Calculated properties

PBE0-D3(BJ)//ωB97X-D3(BJ) gives gaseous TaEtCl⁺ (triplet, rearranged, cation of: chloro(ethyl)tantalum) (remark: the singlet is spin-contaminated, so the true gap is probably about twice this) a singlet–triplet electronic energy gap (E$_{S}$ − E$_{T}$) of 0.17 eV.